Calculated properties

compound & case & theory & remark & result \\
\hline
aqueous-phase Ge-O bond scission by H$_3$PO$_4$ in the SiGe oxide model cluster Ge(OH)$_2$F-OSiH$_3$ & 3 further explicit waters, etchant at 1 mol/L, associative path & ωB97M-V/SMD//B3LYP-D4 & this method missed its lab check & Gibbs energy of the first intermediate relative to the separated reactants (adduct, 25 °C) -7.4 kJ/mol \\
amorphous In-Ga-Zn oxide (In:Ga:Zn = 3:2:1) & O atom (bonded to 2 In and 1 Ga at 1.83 to 2.13 Å), defect-free, quenched sample 7 & HSE06 on r2SCAN geometries & such values missed their lab check; a learned potential made the glass & quadrupole coupling C_Q of ¹⁷O 5.46 MHz \\
the reaction Ru(C2H5)Cp(CO)2* → Ru(CH3CH)Cp(CO)2* + H* on Ru(10-15) precovered with 8.9 O per nm² & 1.69 nm² cell & rev-vdW-DF2 & the layer has a lower arrangement that the search missed; the layer rearranges into a higher form than its reference, and a lower one may exist; the search may have missed a lower arrangement of the layer & C-H distance in the transition state (breaking bond) 1.49 Å; magnitude of the transition state's imaginary frequency (rigid slab) 698 cm-1; net Bader charge on the adsorbate in the transition state 0.31 e; zero-point correction to the forward barrier -0.13 eV \\
aqueous cleavage of the Ge-Si bond of GeH2-Si on an edge of a ten-atom cage cut from silicon and capped with H, as on a (100) face, with Si elsewhere (a cluster model of SiGe) by OH⁻ & 3 further explicit waters, etchant at 1 mol/L, direct path with no adduct & B3LYP-D4/C-PCM & this method missed its lab check; ωB97M-V's barriers for Ge and SiGe are far above those from measured etch rates & Gibbs energy rise at 25 °C (between the two points that set ωB97M-V's barrier) 122.1 kJ/mol \\
amorphous Ga-Zn-O with Ga:Zn = 2:1 & Zn atom (bonded to 4 O at 1.90 to 2.02 Å), defect-free, quenched sample 4 & DFT-r2SCAN & such values missed their lab check; a learned potential made the glass & quadrupole coupling C_Q of ⁶⁷Zn 11.9 MHz; field-gradient asymmetry η 0.63 \\
dimerized silicon (100)-(2×1) with one Si–H bond per dimer atom & reaction Si-H* + BCl3 → Si-Cl* + BHCl2 (ligand's swap with surface hydrogen), 1.18 nm² cell & HSE06-D3(BJ)//r2SCAN+rVV10 & not checked against measurements & adsorption energy before reaction (negative if bound) -0.37 eV; reaction energy (from the separated reactants to the separated products) -0.26 eV; reaction energy (from the separated reactants to the adsorbed products, before desorption) -0.44 eV; desorption energy of the gaseous product 0.18 eV \\
amorphous Ga-Zn-O with Ga:Zn = 1:5 & O atom (bonded to 1 Ga and 3 Zn; 2.81 Å from the defect) at an O vacancy holding one H (charge +1; as H on metal; the missing O was bonded to 1 Ga and 2 Zn; nearest metals Ga at 1.7 Å, Zn at 1.9 Å, Zn at 2.1 Å, Ga at 3.2 Å and Zn at 3.2 Å) & DFT-r2SCAN & not checked against measurements; a learned potential made the glass; without the cell's charged background, about 0.2 eV higher per unit of positive charge; with the core hole its sign may differ & initial-state O 1s binding-energy shift (relative to its element's mean in the defect-free film) 0.44 eV; initial-state O 1s binding-energy shift (relative to the same atom without the defect) 0.17 eV \\
clean wz-ZnO(10$\bar{1}$0) surface & O atom (in C9H21O3Ti; bonded to C and Ti) of the adsorbed product of the step Ti(OiPr)4 → Ti(OiPr)3* + OiPr*, coverage 0.75 per nm² & PBEsol ΔSCF on r2SCAN+rVV10 geometries & not checked against measurements; the product may have lower forms & core-level O 1s binding-energy shift (relative to O bonded to C and Ti in gaseous Ti(OiPr)4) 0.70 eV \\